Calculated properties

When MnSe (Fm-3m) is measured, the formation enthalpy is -154.9 kJ/mol. When MnSe (P63/mmc, hexagonal) is calculated with DFT-r2SCAN (remark: doubtful: it includes the strain energy of another functional's geometry), the energy of formation is -0.90 eV/atom.
We ran PBE+D3(BJ) on CdCa5O6 (Cm, monoclinic) (remark: doubtful: it includes the strain energy of another functional's geometry) and found that its energy of formation is -2.70 eV/atom.
When CrAlCsO4 (Imm2, orthorhombic) is calculated with PBE+U, the energy of formation is -2.52 eV/atom.
When ordered Al0.5Ga0.5N (P3m1, trigonal) is calculated with revPBE, the energy of formation is -0.93 eV/atom.
We ran DFT (LDA) on In2AsAlN4 (Pm, monoclinic) (remark: doubtful: it includes the strain energy of another functional's geometry) and found that its energy of formation is -0.44 eV/atom.
We ran DFT (LDA) on Hf2SnSrO6 (P4/mmm, tetragonal) (remark: doubtful: it includes the strain energy of another functional's geometry) and found that its energy of formation is -3.16 eV/atom.
We ran PET-MAD-S 1.6 (machine-learned potential) on Au4N3F3 (C2, monoclinic) and found that its energy of formation is 0.33 eV/atom.
We ran DFT-PBE on Ga3In4As7 (R3m, rhombohedral) and found that its energy of formation is -0.26 eV/atom.
When Hg3S2Se (P-3m1) is calculated with DFT-PBEsol (remark: doubtful), the energy of formation is -0.06 eV/atom.
In the lab, TiMgO3 (geikielite, R-3) shows a formation enthalpy of -375.8 kcal/mol. We ran DFT-r2SCAN on TiMgO3 (Cm, monoclinic) and found that its energy of formation is -3.16 eV/atom.
We ran revTPSS on Hf2Ta3C5 (C2/m) (remark: doubtful: it includes the strain energy of another functional's geometry) and found that its energy of formation is -0.92 eV/atom.
When ZrTiCaSrO6 (F-43m, cubic) is calculated with DFT-PBE (remark: doubtful: it includes the strain energy of another functional's geometry), the energy of formation is -3.14 eV/atom.
When CdKAs (P4/nmm, tetragonal) is calculated with DFT-r2SCAN (remark: doubtful: it includes the strain energy of another functional's geometry), the energy of formation is -0.55 eV/atom.
When IrMgBa2O6 (Fm-3m, cubic) is calculated with DFT-PBE (remark: not the ground state), the energy of formation is -2.05 eV/atom.
When ordered Zr0.5Hf0.5N (P-6m2, hexagonal) is calculated with revPBE (remark: doubtful: it includes the strain energy of another functional's geometry), the energy of formation is -1.75 eV/atom.
When CdZnTe2 (P63mc) is calculated with DFT-PBE, the energy of formation is -0.44 eV/atom.
When Al2GaSc2N5 (R3m, rhombohedral) is calculated with DFT (LDA), the energy of formation is -1.58 eV/atom.
We ran DFT-PBE on SrGeCO (R3m, rhombohedral) (remark: doubtful: it includes the strain energy of another functional's geometry) and found that its energy of formation is 0.20 eV/atom.
We ran DFT (LDA) on CoCuSe2 (P3m1, trigonal) (remark: not the ground state; doubtful: it includes the strain energy of another functional's geometry) and found that its energy of formation is -0.03 eV/atom.
When CoMn3La4Si4 (Pmm2, orthorhombic) is calculated with DFT-PBEsol, the energy of formation is -0.57 eV/atom.
When ordered W0.5Mo0.5O3 (P4cc, tetragonal) is calculated with DFT (LDA) (remark: doubtful: it includes the strain energy of another functional's geometry), the energy of formation is -2.40 eV/atom.
When Al6P5As (Cm, monoclinic) is calculated with WC (remark: doubtful: it includes the strain energy of another functional's geometry), the energy of formation is -0.28 eV/atom.
When InLuLi2I6 (Fm-3m, cubic) is calculated with PET-OMat-S (machine-learned potential), the energy of formation is -0.93 eV/atom.
When Al2MgS2Se2 (R-3m, rhombohedral) is calculated with PBE+D3(BJ), the energy of formation is -1.13 eV/atom.
We ran DFT-PBE on SnAg4Mg (F-43m, cubic) and found that its energy of formation is -0.05 eV/atom.
We ran DFT-PBE on Zn6S3Se2Te (P3m1) and found that its energy of formation is -0.67 eV/atom.
Experimentally, Mn2Sb (P4/nmm) has a formation enthalpy of -7.8 kcal/mol (298 K). We ran DFT-PBEsol on Mn2Sb (P-62m, hexagonal) (remark: doubtful: it includes the strain energy of another functional's geometry) and found that its energy of formation is 0.28 eV/atom.
We ran DFT-r2SCAN on BaLaNi2O6 (P4/mmm) and found that its energy of formation is -2.10 eV/atom.
We ran DFT-PBEsol on MgNaAs (P4/nmm, tetragonal) and found that its energy of formation is -0.62 eV/atom.
When AlAu4Ag (P-6m2, hexagonal) is calculated with DFT-PBE, the energy of formation is -0.14 eV/atom.
We ran PET-OMat-S (machine-learned potential) on NbTaCN (P-6, hexagonal) and found that its energy of formation is -0.70 eV/atom.
We ran DFT-r2SCAN on Ti2HfBa3O9 (Cmm2, orthorhombic) (remark: doubtful: it includes the strain energy of another functional's geometry) and found that its energy of formation is -3.55 eV/atom.